Calculated properties

1. CaLa2O4 (space group #227), neutral calcium-site vacancy (V_Ca), 28-atom host supercell, chemical potentials taken from the elemental phases: MACE-MPA-0 (machine-learned potential) formation energy 6.7 eV
2. TaTe2H (space group #160), neutral hydrogen-site vacancy (V_H), 28-atom host supercell, chemical potentials taken from the elemental phases: HSE06+D3(BJ) (remark: doubtful: it includes the strain energy of another functional's geometry) formation energy 0.7 eV
3. TiGaF5 (space group C2/c), neutral Ga-on-Ti antisite, 28-atom cell, from the pure elements: MS-PBEl (remark: doubtful: it includes the strain energy of another functional's geometry) formation energy 4.2 eV
4. Zr2AuZn (space group #123), neutral zinc-site vacancy (V_Zn), 32-atom host supercell, chemical potentials taken from the elemental phases: DFT-r2SCAN formation energy 2.0 eV
5. Sr2Pd3Ge (space group R-3m), neutral Ge-on-Pd antisite, 24-atom cell, from the pure elements: optB88-vdW (remark: doubtful: it includes the strain energy of another functional's geometry) formation energy 0.7 eV
6. Sc3Pt4In (space group R-3m), neutral In vacancy, 32-atom cell, from the pure elements: PET-MAD-S 1.6 (machine-learned potential) formation energy 2.0 eV
7. SrHgSn (space group #36), neutral strontium-site vacancy (V_Sr), 24-atom host supercell, chemical potentials taken from the elemental phases: DFT-HSE06 (remark: doubtful: it includes the strain energy of another functional's geometry) formation energy 2.4 eV
8. NbRh5Si (space group #123), neutral silicon-site vacancy (V_Si), 28-atom host supercell, chemical potentials taken from the elemental phases: DFT-r2SCAN formation energy 4.7 eV
9. TaNi6In (space group #123), neutral indium-on-tantalum antisite (In_Ta), 32-atom host supercell, chemical potentials taken from the elemental phases: PET-OMat-S (machine-learned potential) formation energy 1.4 eV
10. NiCu11Sn4 (space group #25), neutral carbon in an interstitial position (C_i), 32-atom host supercell, chemical potentials taken from the elemental phases: DFT-r2SCAN (remark: doubtful) formation energy 2.9 eV
11. MgZn5Se2Te4 (space group #156), neutral selenium self-interstitial (Se_i), 36-atom host supercell, chemical potentials taken from the elemental phases: WC (remark: doubtful: it includes the strain energy of another functional's geometry) formation energy 1.0 eV
12. BaZnGa (space group #187), neutral zinc self-interstitial (Zn_i), 24-atom host supercell, chemical potentials taken from the elemental phases: DFT-r2SCAN formation energy 0.3 eV
13. MgPb3Sn2Se6 (space group #156), neutral tin-site vacancy (V_Sn) (site 1 of 2), 36-atom host supercell, chemical potentials taken from the elemental phases: DFT (LDA) (remark: doubtful: it includes the strain energy of another functional's geometry) formation energy 1.6 eV
14. SnGe3Si6 (space group I-4m2), neutral Ge vacancy (site 1 of 2), 30-atom cell, from the pure elements: r2SCAN+SOC (remark: doubtful: it includes the strain energy of another functional's geometry) formation energy 3.9 eV
15. Mo4P3As5 (space group #8), neutral arsenic-site vacancy (V_As) (site 5 of 5), 36-atom host supercell, chemical potentials taken from the elemental phases: DFT-r2SCAN formation energy 1.8 eV
16. InGa3Al4As8 (space group #6), neutral indium-site vacancy (V_In), 64-atom host supercell, chemical potentials taken from the elemental phases: DFT-HSE06 (remark: doubtful: it includes the strain energy of another functional's geometry) formation energy 3.9 eV
17. Ti2Ni2Sn (space group #136), neutral tin-site vacancy (V_Sn), 40-atom host supercell, chemical potentials taken from the elemental phases: DFT-r2SCAN formation energy 3.4 eV
18. In4Ga4SSe7 (space group #8), neutral indium-site vacancy (V_In) (site 2 of 4), 48-atom host supercell, chemical potentials taken from the elemental phases: r2SCAN+D3(BJ) formation energy 2.6 eV
19. In2TaNbN4 (space group #187), neutral indium-on-niobium antisite (In_Nb), 32-atom host supercell, chemical potentials taken from the elemental phases: DFT-PBEsol formation energy 4.7 eV
20. Hf3Ti2Se9Te (space group #156), neutral hydrogen in an interstitial position (H_i), 45-atom host supercell, chemical potentials taken from the elemental phases: r2SCAN+D3(BJ) formation energy 0.8 eV
21. Ba2Ag2Se3 (space group P-1), neutral Se vacancy (3-fold site), 28-atom cell, from the pure elements: PET-OMat-S (machine-learned potential) formation energy 2.7 eV
22. GaAl6As6Sb (space group #160), neutral antimony-on-aluminum antisite (Sb_Al) (site 4 of 6), 42-atom host supercell, chemical potentials taken from the elemental phases: DFT-PBEsol formation energy 2.4 eV
23. Na2AgP (space group Cmcm), neutral H interstitial, 32-atom cell, from the pure elements: r2SCAN+D4 formation energy 0.9 eV
24. HfPd3 (space group #221), neutral palladium-site vacancy (V_Pd), supercell of 32 atoms, under hafnium-rich conditions: DFT-PBEsol formation energy 1.4 eV
25. Hg3Zn2SeTe4 (space group #44), neutral mercury-site vacancy (V_Hg) (site 3 of 3), 30-atom host supercell, chemical potentials taken from the elemental phases: TM (remark: doubtful: it includes the strain energy of another functional's geometry) formation energy 1.5 eV
26. NiAuTe4 (space group #10), neutral tellurium-site vacancy (V_Te) (4-fold site), 24-atom host supercell, chemical potentials taken from the elemental phases: BEEF-vdW (remark: doubtful: it includes the strain energy of another functional's geometry) formation energy 0.5 eV
27. Ca3Ag2Zn7 (space group #12), neutral calcium-site vacancy (V_Ca) (20-fold site), 36-atom host supercell, chemical potentials taken from the elemental phases: DFT-PBEsol formation energy 2.6 eV
28. Mg4IrRhSn2 (space group P-6m2), neutral Sn vacancy (next to 3 Rh), 32-atom cell, from the pure elements: DFT-HSE06 (remark: doubtful: it includes the strain energy of another functional's geometry) formation energy 3.1 eV
29. Ge5Te6 (space group #12), neutral tellurium-site vacancy (V_Te) (site 2 of 3), supercell of 33 atoms, under germanium-rich conditions: DFT-HSE06 (remark: doubtful: it includes the strain energy of another functional's geometry) formation energy 0.0 eV
30. MgHg4Zn3S8 (space group #156), neutral sulfur-site vacancy (V_S) (site 2 of 8), 48-atom host supercell, chemical potentials taken from the elemental phases: DFT-r2SCAN formation energy 2.7 eV
31. YSc2InN4 (space group C2/m), neutral N vacancy (next to 1 In, 3 Sc and 2 Y), 32-atom cell, from the pure elements: SevenNet-0+D3(BJ) (machine-learned potential) formation energy 3.6 eV
32. HfTa5C6 (space group #164), neutral tantalum-site vacancy (V_Ta) (site 2 of 3), 48-atom host supercell, chemical potentials taken from the elemental phases: MS1 (remark: doubtful: it includes the strain energy of another functional's geometry) formation energy 4.0 eV